Calculated properties

AlGaNP (No. 160), Ge-on-Al substitution (Ge<sub>Al</sub>), 1 of 7 replaced
functional: r2SCAN+D3(BJ)
remark: doubtful: it includes the strain energy of another functional's geometry
substitution energy: 1.62 eV

Al<sub>4</sub>Ga<sub>4</sub>P<sub>3</sub>As<sub>5</sub> (No. 6), Sn-on-Ga substitution (Sn<sub>Ga</sub>) (site 4 of 4), 1 of 8 replaced
functional: WC
remark: doubtful: it includes the strain energy of another functional's geometry
substitution energy: 1.25 eV

WSnNa<sub>2</sub>O<sub>6</sub> (No. 148), Mo-on-W substitution (Mo<sub>W</sub>), 1 of 4 replaced
functional: GGA-PBE
remark: doubtful: it includes the strain energy of another functional's geometry
substitution energy: 1.19 eV

GaInPt (No. 216), Ni-on-Pt substitution (Ni<sub>Pt</sub>), 1 of 8 replaced
functional: GGA-PBEsol
substitution energy: 0.87 eV

CdHgSTe (No. 115), As-on-S substitution (As<sub>S</sub>), 1 of 8 replaced
functional: revPBE+D3(BJ)
remark: doubtful: it includes the strain energy of another functional's geometry
substitution energy: 1.65 eV

ZnCa<sub>2</sub>P<sub>2</sub> (No. 139), Na-on-Ca substitution (Na<sub>Ca</sub>), 1 of 10 replaced
functional: GGA-PBEsol
substitution energy: 2.16 eV

IrLaGe<sub>3</sub> (No. 107), In-on-Ge substitution (In<sub>Ge</sub>) (5-fold site), 1 of 15 replaced
functional: r2SCAN+SOC
remark: doubtful: it includes the strain energy of another functional's geometry
substitution energy: 0.62 eV

ordered Ge<sub>0.75</sub>Si<sub>0.25</sub> (No. 10), P-on-Ge substitution (P<sub>Ge</sub>) (next to 3 Ge and 1 Si), 1 of 24 replaced
functional: DFT-LDA
remark: doubtful: it includes the strain energy of another functional's geometry
substitution energy: 0.30 eV

aktashite (Hg<sub>3</sub>Cu<sub>6</sub>As<sub>4</sub>S<sub>12</sub>), P-on-S substitution (P<sub>S</sub>) (site 4 of 4), 1 of 12 replaced
functional: BLYP
remark: doubtful: it includes the strain energy of another functional's geometry
substitution energy: 0.78 eV

ordered Si<sub>0.5</sub>Ge<sub>2.5</sub>N<sub>4</sub> (No. 9), C-on-N substitution (C<sub>N</sub>) (site 6 of 8), 1 of 16 replaced
functional: r2SCAN meta-GGA
substitution energy: 2.82 eV

SiGe (P3m1), B substituting for Si (site 3 of 6), 1 in 18
functional: PET-OMat-S (machine-learned potential)
substitution energy: 0.78 eV

LiAlO2 (P41212), Ga substituting for Al, 1 in 8
functional: GGA-PBEsol
substitution energy: 2.84 eV

Li2AgSn (F-43m), Mg substituting for Ag, 1 in 8
functional: r2SCAN meta-GGA
substitution energy: -0.06 eV

TiZrPb<sub>2</sub>O<sub>6</sub> (No. 99), Bi-on-Pb substitution (Bi<sub>Pb</sub>), 1 of 6 replaced
functional: GGA-PBE
remark: doubtful: it includes the strain energy of another functional's geometry
substitution energy: 1.76 eV

MoSiC<sub>2</sub> (No. 115), Al-on-Mo substitution (Al<sub>Mo</sub>), 1 of 8 replaced
functional: GGA-PBEsol
substitution energy: -1.72 eV

SnSi4C5 (R3m), B substituting for C (site 4 of 5), 1 in 15
functional: GGA-PBEsol
substitution energy: 1.59 eV

ordered Mg<sub>0.75</sub>Zn<sub>0.25</sub>O (No. 221), Al-on-Zn substitution (Al<sub>Zn</sub>), 1 of 4 replaced
functional: MACE-MPA-0 (machine-learned potential)
substitution energy: -1.61 eV

Mo<sub>2</sub>S<sub>2</sub>SeTe (No. 156), P-on-Se substitution (P<sub>Se</sub>), 1 of 4 replaced
functional: DFT-LDA
remark: doubtful: it includes the strain energy of another functional's geometry
substitution energy: 0.92 eV

ordered Ge<sub>0.125</sub>Si<sub>0.875</sub> (No. 6), As-on-Ge substitution (As<sub>Ge</sub>), 1 of 4 replaced
functional: GGA-PBEsol
remark: doubtful: it includes the strain energy of another functional's geometry
substitution energy: 0.42 eV

TiMgSnTe<sub>4</sub>, Bi-on-Sn substitution (Bi<sub>Sn</sub>) in a sheet, 1 of 4 replaced
functional: r2SCAN meta-GGA
remark: doubtful: it includes the strain energy of another functional's geometry
substitution energy: 0.37 eV

In<sub>3</sub>AsSb<sub>2</sub> (No. 8), Se-on-As substitution (Se<sub>As</sub>), 1 of 5 replaced
functional: GGA-PBE
remark: doubtful
substitution energy: -0.42 eV

rhombohedral KNbO3 (R3m), Ta substituting for Nb, 1 in 7
functional: GGA-PBEsol
substitution energy: -0.55 eV

ordered Sn<sub>0.25</sub>Ge<sub>0.75</sub> (No. 186), P-on-Ge substitution (P<sub>Ge</sub>) (next to 3 Ge and 1 Sn), 1 of 24 replaced
functional: PET-OMat-S (machine-learned potential)
substitution energy: 0.32 eV

ordered PbTe<sub>0.5</sub>S<sub>0.5</sub> (No. 166), Cl-on-S substitution (Cl<sub>S</sub>), 1 of 7 replaced
functional: SevenNet-l3i5 (machine-learned potential)
substitution energy: -0.72 eV

zinc-blende BiIn, Cd-on-In substitution (Cd<sub>In</sub>), 1 of 16 replaced
functional: GGA-PBE
remark: doubtful
substitution energy: 0.15 eV

BiSbSeTe2 (R3m), P substituting for Se, 1 in 7
functional: PBE+D3
substitution energy: 1.48 eV

Nb<sub>3</sub>TaCN<sub>3</sub> (No. 99), W-on-Ta substitution (W<sub>Ta</sub>), 1 of 4 replaced
functional: GGA-PBE
remark: doubtful: it includes the strain energy of another functional's geometry
substitution energy: 2.06 eV

cubic perovskite ZnRbF<sub>3</sub>, Al-on-Zn substitution (Al<sub>Zn</sub>), 1 of 8 replaced
functional: PW91
substitution energy: -1.66 eV

WSeTe, As-on-Se substitution (As<sub>Se</sub>) in a sheet, 1 of 12 replaced
functional: r2SCAN meta-GGA
substitution energy: 1.68 eV

SnMgSTe (No. 160), Se-on-S substitution (Se<sub>S</sub>), 1 of 13 replaced
functional: PBE+D3(BJ)
remark: doubtful: it includes the strain energy of another functional's geometry
substitution energy: 0.27 eV

Al<sub>2</sub>WHf<sub>3</sub>C<sub>2</sub> (No. 156), Si-on-C substitution (Si<sub>C</sub>) (next to 3 Hf and 3 W), 1 of 8 replaced
functional: GGA-PBE
remark: doubtful: it includes the strain energy of another functional's geometry
substitution energy: 2.58 eV

Zn<sub>2</sub>Cd<sub>3</sub>S<sub>3</sub>Se<sub>2</sub> (No. 8), Bi-on-S substitution (Bi<sub>S</sub>) (next to 1 Cd and 3 Zn), 1 of 9 replaced
functional: MACE-MPA-0 (machine-learned potential)
substitution energy: 2.33 eV